BaTi5O11 in P21/c, (001) surface
functional: r2SCAN+rVV10
remark: perhaps lowered by a distortion
surface energy: 1.11 J/m²

Tl<sub>24</sub>MgZn<sub>7</sub>Cl<sub>40</sub> (112) in I-4m2, #119
functional: r²SCAN
surface energy: 0.15 J/m²